{"formula": "tetragonal Au2HgSiTe4", "sg": "I-42m, tetragonal", "xc": "r²SCAN+rVV10", "net magnetization [μ_B/atom]": 0.00}
{"formula": "Ba2Nb2O5N", "sg": "P4/mmm", "xc": "r2SCAN", "net magnetization [μ_B/atom]": 0.00}
{"formula": "orthorhombic Cu6GeSi2S9", "sg": "Imm2, orthorhombic", "xc": "r2SCAN", "net magnetization [μ_B/atom]": 0.00}
{"formula": "tetragonal Cd2AuRh", "sg": "P4/mmm, tetragonal", "xc": "r2SCAN", "net magnetization [μ_B/atom]": 0.00}
{"formula": "hexagonal AlV2TiB4", "sg": "P6_3/mmc, hexagonal", "xc": "PBEsol", "net magnetization [μ_B/atom]": 0.00}
{"formula": "monoclinic Cu8Mo3O20S", "sg": "Pm, monoclinic", "xc": "HSE06", "net magnetization [μ_B/atom]": 0.00}
{"formula": "triclinic ThMn7Ag8F48", "sg": "P-1, triclinic", "xc": "HSE06", "remark": "the magnetic order is undecided", "net magnetization [μ_B/atom]": 0.20}
{"formula": "triclinic Ag4Na20Ge7TeSe28", "sg": "P1, triclinic", "xc": "HSEsol", "net magnetization [μ_B/atom]": 0.00}